First-principles data

Q: What does r²SCAN+rVV10 give for a gain peak (mostly the antisymmetric N-C stretch of CH3 bonded to N) in the infrared difference spectrum (after less before, reacting groups only, field normal to the surface, 20 cm-1 line width) of the step O-SiMe3* + SiH(NMe2)3 → O-SiH(NMe2)2* + SiMe3(NMe2) (earlier: SiMe3(NMe2) binds at O-H and loses NMe2 as HNMe2) on α-cristobalite SiO₂(101) slab bearing 4.9 single silanols (≡Si-OH) per square nanometer of surface (1.6 nm² cell) (remark: such values missed their lab check in r2SCAN+rVV10; the product may have lower forms)?
A: The harmonic vibrational frequency is 1171 cm^-1.